{"formula": "complex formed between NbF5 and CH3 prior to the gas-phase abstraction yielding NbF4 and CH3F", "case": "spin doublet", "xc": "PBE0-D3(BJ)//ωB97X-D3(BJ)", "remark": "not checked against measurements", "enthalpy at 298 K relative to the separated reactants [kJ/mol]": -20.3}
{"formula": "the reactant complex of the gas-phase abstraction Ru(EtCp)2 + CH3 → Ru(cyclo[C(CH2CH2)CHCHCHCH])(EtCp) + CH4", "case": "doublet", "xc": "ωB97M-V//ωB97X-D3(BJ)", "remark": "not checked against measurements", "enthalpy at 298 K relative to the separated reactants [kJ/mol]": -5.1}
{"formula": "the reactant complex of the gas-phase protolysis ZrCl4 + N2H4 → Zr(NH2NH)Cl3 + HCl", "case": "singlet", "xc": "PW6B95-D3(BJ)//ωB97X-D3(BJ)", "remark": "not checked against measurements", "enthalpy at 298 K relative to the separated reactants [kJ/mol]": -105.8}
{"formula": "complex formed between Zn(C2H5)2 and OH prior to the gas-phase abstraction yielding Zn(C2H4)(C2H5) and H2O", "case": "spin doublet", "xc": "PBE0-D3(BJ)//ωB97X-D3(BJ)", "remark": "not checked against measurements", "enthalpy at 298 K relative to the separated reactants [kJ/mol]": -169.4}
{"formula": "pre-reaction complex of the gas-phase addition VOCl3 + NH3 → V(NH2)(OH)Cl3", "case": "singlet state", "xc": "ωB97M-V//ωB97X-D3(BJ)", "remark": "not checked against measurements", "enthalpy at 298 K relative to the separated reactants [kJ/mol]": -57.8}
{"formula": "reactant-side complex on the gas-phase pathway from MoCl5 + Si(OCH3)(OSiH3)3 to Mo(OSi(OSiH3)3)Cl4 + CH3Cl", "case": "doublet; second reactant: a molecular model of a methoxy group; surface modeled: silica", "xc": "PBE0-D3(BJ)//ωB97X-D3(BJ)", "remark": "not checked against measurements", "enthalpy at 298 K relative to the separated reactants [kJ/mol]": -61.4}
{"formula": "reactant complex of the gas-phase protolysis Ru(EtCp)(dmpd) + HCl → Ru(EtCp)Cl + Hdmpd", "case": "singlet; Hdmpd: 2,4-dimethyl-1,3-pentadiene, dmpd: 2,4-dimethylpentadienyl", "xc": "PBE0-D3(BJ)//ωB97X-D3(BJ)", "remark": "not checked against measurements", "enthalpy at 298 K relative to the separated reactants [kJ/mol]": -36.1}
{"formula": "product complex of the gas-phase silylation Rh(C2H4)2(acac) + Si2H6 → Rh(C2H4)2(SiH3) + SiH3OC(CH3)(CHC(CH3)(O))", "case": "singlet; acac: acetylacetonate", "xc": "PBE0-D3(BJ)//ωB97X-D3(BJ)", "remark": "not checked against measurements", "enthalpy at 298 K relative to the separated reactants [kJ/mol]": -124.5}
{"formula": "product adduct in the gas-phase ligand-exchange reaction of NiCl2 with Al(CH3)3 to give Ni(CH3)Cl and Al(CH3)2Cl", "case": "triplet electronic state", "xc": "r²SCAN-D4//ωB97X-D3(BJ)", "remark": "not checked against measurements", "enthalpy at 298 K relative to the separated reactants [kJ/mol]": -161.4}
{"formula": "In(CH3)3···CH3OH precursor complex on the gas-phase protolysis pathway to In(CH3O)(CH3)2 + CH4", "case": "singlet state", "xc": "r²SCAN-D4//ωB97X-D3(BJ)", "remark": "not checked against measurements", "enthalpy at 298 K relative to the separated reactants [kJ/mol]": -46.9}
{"formula": "product complex of the gas-phase ligand exchange Cu(iPr-amd) + AlCl3 → CuCl + Al(iPr-amd)Cl2", "case": "singlet; iPr-amd: N,N'-diisopropylacetamidinate", "xc": "PW6B95-D3(BJ)//ωB97X-D3(BJ)", "remark": "not checked against measurements", "enthalpy at 298 K relative to the separated reactants [kJ/mol]": -308.0}
{"formula": "the reactant complex of the gas-phase abstraction Mo(PhEt)2 + OH → Mo(cyclo[C(CHCH3)CHCHCHCHCH])(PhEt) + H2O", "case": "doublet; PhEt: ethylbenzene", "xc": "PBE0-D3(BJ)//ωB97X-D3(BJ)", "remark": "not checked against measurements", "enthalpy at 298 K relative to the separated reactants [kJ/mol]": -105.4}
{"formula": "an intermediate of the gas-phase oxidative addition RhCl(PF3) + SiH2Cl2 → Rh(SiH2Cl)Cl2(PF3)", "case": "triplet, with both the old and the new bonds, off the path", "xc": "PW6B95-D3(BJ)//ωB97X-D3(BJ)", "remark": "not checked against measurements", "enthalpy at 298 K relative to the separated reactants [kJ/mol]": -56.1}
{"formula": "reactant complex of the gas-phase protolysis RhCp(CO)2 + HCOOH → Rh(HCOO)(CO)2 + CpH", "case": "singlet state", "xc": "PBE0-D3(BJ)//ωB97X-D3(BJ)", "remark": "not checked against measurements", "enthalpy at 298 K relative to the separated reactants [kJ/mol]": -28.9}
{"formula": "product adduct in the gas-phase ligand-exchange reaction of TaCl5 with AlH3 to give TaHCl4 and AlH2Cl", "case": "singlet state", "xc": "PBE0-D3(BJ)//ωB97X-D3(BJ)", "remark": "not checked against measurements", "enthalpy at 298 K relative to the separated reactants [kJ/mol]": -154.9}
{"formula": "gas-phase adduct of IrH(CO)3 with NH3 preceding oxidative addition to form IrH2(NH2)(CO)3", "case": "singlet state", "xc": "ωB97M-V//ωB97X-D3(BJ)", "remark": "not checked against measurements", "enthalpy at 298 K relative to the separated reactants [kJ/mol]": -36.8}